1. tetragonal FeRh6Ir (P4/mmm): r²SCAN + SOC m_orb(Fe) for M ∥ c 0.037 μB, orbital moment μ_L of Fe with magnetisation parallel to [110] 0.049 μB